First-principles data

Q: What does DFT-PBEsol give for Sb at the fcc Cu Σ5 (210)[001] symmetric tilt GB (solute coverage of one atom per 0.86 nm²) (remark: the same calculation in r2SCAN missed its lab check)?
A: The solute binding energy at the most stable site relative to a substitutional site in bulk Cu, negative if bound is -0.92 eV.